Simulation summary

crystal	symmetry	system	functional	remark	result	lab value
Ba2RuSnO6	P4/mmm	-	MACE-MPA-0 (machine-learned potential)	-	elastic constant C44 75.92 GPa	-
TlIn2P3	P3m1	-	r2SCAN	doubtful: it includes the strain energy of another functional's geometry	formation energy per atom -0.19 eV/atom	-
ordered Ge0.25Si0.75O2	Immm	+4.5% shear deformation between [010] and [001]	AM05	-	m_e* 0.40 m_e	-
ZrCoH3	Cmcm	spins ferromagnetic	r2SCAN	-	total magnetic moment per atom 0.28 Bohr magnetons per atom	-
ordered Sc0.25Ga0.5Al0.25N	P-42m	-	PET-MAD-S 1.6 (machine-learned potential)	-	G_H 85.50 GPa; isotropic Young's modulus in the Voigt–Reuss–Hill (VRH) scheme 221.3 GPa; elastic constant C11 250.1 GPa; elastic constant C12 147.5 GPa; elastic constant C13 144.0 GPa; elastic constant C33 241.9 GPa	-
Sc2Se2Te	-	2D sheet, keeping the Ga2Se2Te lattice	LDA	-	IP 5.26 eV	-
HgHfNSb	P3m1	-	PBEsol	doubtful	average DOS within approximately ±0.2 eV of the Fermi level 0.185 states/eV per atom	-
MgGeSi	R3m	-	TPSS	doubtful: it includes the strain energy of another functional's geometry	formation energy per atom -0.02 eV/atom	-
Na6CSe	P-6m2	-	revTPSS	-	average DOS within approximately ±0.2 eV of the Fermi level 0.200 states/eV per atom	-
ordered CdS0.1Se0.9	Cm	+3% shear deformation between [010] and [100]	PBEsol	-	m_e* 0.05 m_e	-
GaSb	P63/mmc	-	PBE	-	bulk modulus 53 GPa	GaSb (zincblende, F-43m): bulk modulus 57 GPa
PdHg2Zn	Pmm2	+1.5% biaxial strain in the (001) plane	PET-OMat-S (machine-learned potential)	-	strain energy 1.423 meV per atom; average in-plane stress (tensile positive) 0.785 GPa	-
ordered Ge0.125Si0.875	P-4m2	(001) biaxial strain, ε_∥ = -3%, ε_⊥ = 0	PBE	-	avg. NN distance r_NN 2.332 Å; shortest Si–neighbor distance in the first coordination shell 2.325 Å; maximum distance from Si to its first-shell neighbors 2.366 Å	-
RuCoIrPtSi8	Pmm2	-2.4% biaxial strain in the (001) plane	PET-OMat-S (machine-learned potential)	-	strain energy 10.53 meV per atom; average in-plane stress (tensile positive) -4.548 GPa	-
PbSrTi2O6	P4/mmm	-	HSE06	-	calculated bandgap energy 3.17 eV	Pb0.5Sr0.5TiO3 (alloy): optical gap 3.55 eV (film)
AuReO4	I41/a	-	RPBE	doubtful	m_e* 0.79 m_e	-